DFT results

crystal	case	functional	remark	result
Si(100)-(2×1) surface with all dimers doubly occupied by H (one per dimer atom)	one impact of a neutral 50 eV Ar atom, incident along the normal, aimed at a point 0.1 Å from the middle of the widest gap between the top atoms, on a line that passes 1.91 Å from Si 1.2 Å below the top and 0.15 Å from Si 2.5 Å below the top, slab at 0 K	r2SCAN molecular dynamics	the slab is thin for this impact; one trajectory, not a mean	greatest depth of the Ar (below the host's highest atom, negative above it) 3.72 Å
Mo(110)(2×1)-O at half-monolayer coverage, threefold-hollow sites	one impact of a neutral 50 eV Ar atom, incident at 75° from the normal, on a line that passes 1.77 Å from O 1.1 Å above the top and 0.94 Å from O 1.1 Å above the top, slab at 0 K	r2SCAN molecular dynamics	one trajectory, not a mean	greatest depth of the Ar (below the host's highest atom, negative above it) -2.49 Å; closest approach of the projectile to any Mo atom 2.65 Å; closest approach of the projectile to any O atom 1.83 Å; greatest recoil energy of any of the slab's Mo atoms 1.08 eV; greatest recoil energy of any of the slab's O atoms 1.88 eV